First-principles data

[harmonic transition-state theory on optB88-vdW//rev-vdW-DF2] the reaction Ru(dmbd)(CO)3* + O* → Ru(CH3C(CH2)C(CH2)CH2)(CO)3* + OH* on Ru(10-15) precovered with 5.9 O per nm², 1.69 nm² cell, dmbd: 2,3-dimethylbutadiene (remark: the same calculation in rev-vdW-DF2 missed its lab check on clean surfaces' barriers; the search may have missed a lower arrangement of the layer; may be too fast, as any rise to the separated fragments isn't counted): log10 of the forward rate coefficient in s⁻¹ per surface site at 200 °C, for unit coverages of the reactants = -2.6, log10 of the forward rate coefficient in s⁻¹ per surface site at 300 °C, for unit coverages of the reactants = 0.1, log10 of the forward rate coefficient in s⁻¹ per surface site at 400 °C, for unit coverages of the reactants = 2.0
[harmonic transition-state theory on optB88-vdW//rev-vdW-DF2] N2H4* → NH2NH* + H* step on Mo(110) with a PhCH3 precoverage of 1.1 nm⁻², 1.75 nm² cell (remark: the same calculation in rev-vdW-DF2 missed its lab check on clean surfaces' barriers): log10 kf(200 °C) in s⁻¹ = 8.6, log10 kf(300 °C) in s⁻¹ = 9.4, log10 kf(400 °C) in s⁻¹ = 9.9, log10 of the reverse reaction rate per site in s⁻¹ at unit coverages and 300 °C = -2.9
[harmonic transition-state theory on RPBE//rev-vdW-DF2] reaction Ir(EtCp)(chd)* → Ir(cyclo[C(CH2CH2)CHCHCHCH])(chd)* + H* on Ir(100), chd: 1,3-cyclohexadiene (remark: an adsorbed state has a lower form, perhaps behind a barrier): log10 kf(200 °C) in s⁻¹ = 2.0, log10 kf(300 °C) in s⁻¹ = 3.8, log10 kf(400 °C) in s⁻¹ = 5.0
[harmonic transition-state theory on optB88-vdW//rev-vdW-DF2] acetylacetonate complex Rh(acac)(CO)2* splitting into Rh(acac)(CO)* and CO* on Rh(211) precovered to 7.9 O per nm², 1.78 nm² cell, acac: acetylacetonate (remark: the same calculation in rev-vdW-DF2 missed its lab check on clean surfaces' barriers; the surface itself rearranges; may be too fast, as any rise to the separated fragments isn't counted): log10 kf(200 °C) in s⁻¹ = 1.2, log10 kf(300 °C) in s⁻¹ = 3.0, log10 kf(400 °C) in s⁻¹ = 4.4